Simulation summary

## Cu (space group Fm-3m), adsorbed atomic B on the (100) surface, unreconstructed, with the step along [011], on the vicinal (9 -1 1) surface with terraces 11.4 Å wide, one B per 7.6 Å of step
RPBE on rescaled PBEsol geometries results
remark: the same calculation in r2SCAN+rVV10 missed its lab check; the binding is too near zero to tell its sign
step-edge binding energy Eb (most favourable terrace site to most favourable step site, positive for attraction to the step): -0.02 eV
shift in step-edge energy per unit length for terrace-to-step transfer of boron: 3 meV/Å
log₁₀(θ_step/θ_terrace) for the most favorable step and terrace sites in the dilute Boltzmann limit at 25 °C: -0.4
log₁₀(θ_step/θ_terrace) for the most favorable step and terrace sites in the dilute Boltzmann limit at 200 °C: -0.3
log₁₀(θ_step/θ_terrace) for the most favorable step and terrace sites in the dilute Boltzmann limit at 400 °C: -0.2